First-principles data

Formula & Space group & Case & Theory & Theoretical band gap [eV] \\
\hline
(10-11) rhombohedral Sr4S3 surface & R-3m & thickness t = 7.3 Å & r²SCAN & 0.00 \\